BEEF-vdW run on Pb5SnS5Te [P3m1] finished: ΔE_f = -0.5 eV atom⁻¹
DFT-PBEsol run on Sc2PdGa2 [P4/mbm] (remark: without LO-TO splitting) finished: maximum zone-center phonon frequency (no LO-TO splitting) = 297 cm-1
MS2 run on PbCdTeSe [P4/mmm] finished: DOS near E_F (about ±0.2 eV) = 0.155 states/eV per atom, mean carrier speed at the Fermi energy = 6.244 10⁵ m/s
mBJ run on Ag2HgGeSe4 [Pmn21] finished: photon energy at which the absorption coefficient reaches 10 μm⁻¹ = 2.137 eV, optical reflectance for 589 nm light = 25.74 %, RI at 589 nm = 2.982, k at 589 nm = 0.454, RI at 193 nm = 2.126, k at 193 nm = 1.660
DFT-PBEsol run on ordered Zr0.5Ti0.5C [P-3m1] finished: stiffness matrix element C33 = 455.0 GPa, stiffness matrix element C44 = 181.8 GPa, polycrystalline Poisson's ratio ν (Hill average) = 0.219, longitudinal wave speed c_L in a polycrystal = 8.900 km s⁻¹, isotropic aggregate V_S = 5.336 km s⁻¹, θ_D from elastic constants = 782.6 K
hybrid DFT (HSE06) run on Ti2CoSb [P21/m] finished: lowest zone-centre optic mode frequency (negative when imaginary) = 103.9 cm-1
SOGGA11 run on Ca3Ga4Al2 [C2/m] finished: ΔE_f = -0.5 eV atom⁻¹
PBEsol+D3(BJ) run on RbKCdO2 [I4mm] finished: calculated energy band gap = 1.6 eV
DFT-PBEsol run on ordered Zr0.75Ti0.25O2 [P-43m], (001) in-plane biaxial strain of -1.2% finished: average volume per atom = 11 Å3/atom
SevenNet-0 (machine-learned potential) run on LaAu3O4 [Pm-3n] finished: lowest zone-centre optic mode frequency (negative when imaginary) = -167.7 cm-1
vdW-DF-C09 run on InGaZnO4 [R3m] (remark: doubtful) finished: hole effective mass (harmonic mean over directions) = 1.090 m0
v2-sregTM run on Co2Ni9As [P4/mmm], -2.4% biaxial strain parallel to (001), zero out-of-plane strain finished: magnetic moment per atom = 0.7 μB per atom
DFT (r2SCAN) run on Cu5Au5Sn2 [P2], under 5 GPa pressure finished: average volume per atom = 15 Å3/atom
hybrid DFT (HSE06) run on Lu5Ru4In [P4/mmm] finished: stiffness matrix element C33 = 143.6 GPa, stiffness matrix element C44 = 53.75 GPa, polycrystalline Poisson's ratio ν (Hill average) = 0.271, longitudinal wave speed c_L in a polycrystal = 3.929 km s⁻¹, isotropic aggregate V_S = 2.202 km s⁻¹, θ_D from elastic constants = 269.8 K
DFT (r2SCAN) run on KAgPtF6 [P312] finished: calculated smallest direct gap = 2.400 eV
DFT (r2SCAN) run on LaVGeN [P4/nmm] finished: DOS near E_F (about ±0.2 eV) = 0.431 states/eV per atom
v2-sregTM run on Fe3Ir2Ni5 [P3m1] finished: DOS near E_F (about ±0.2 eV) = 1.237 states/eV per atom, spin polarization near the Fermi level = -25.62 %, highest spin moment of any atom = 2.636 μ_B
DFT-PBEsol run on Yb2FeH6 [Fm-3m] finished: electron effective mass m* = 0.97 m0
hybrid DFT (HSE06) run on Sn4CdS4Te [I4/m], in the Pb4CdS4Te lattice finished: calculated energy band gap = 0.8 eV
DFT-PBEsol run on ZrAu3 [Pmmn] finished: average volume per atom = 18 Å3/atom
hybrid DFT (HSE06) run on InGa4Al2Sb7 [R3m], (0001) in-plane biaxial strain of -1.5% finished: calculated smallest direct gap = 0.712 eV
DFT (r2SCAN) run on Pd7Cd [Fm-3m] (remark: doubtful) finished: DOS near E_F (about ±0.2 eV) = 1.358 states/eV per atom
BLYP run on SnO2 [Fd-3m], uniaxially strained by -2.4% along [110] finished: E(ε) − E(0) = 3.704 meV per atom, σ (uniaxial, tension positive) = -3.021 GPa
hybrid DFT (HSE06) run on MnRuBr6 [C2/m], (010) in-plane biaxial strain of -1.6% finished: magnetic moment per atom = 0.9 μB per atom